Computed values

At the r²SCAN level, rhombohedral PdCaBa3O6 in R-3c shows a static ε_r of 14.4. At the r²SCAN level, tetragonal BeZnS2 in P-4m2 shows a static ε_r of 8.0. According to r2SCAN and r2SCAN+rVV10, hexagonal W3Se2S4 in P-6m2 has a static ε_r of 10.6. At the r2SCAN and r2SCAN+rVV10 level, tetragonal K5Te3 in I4/m shows a static ε_r of 8.2.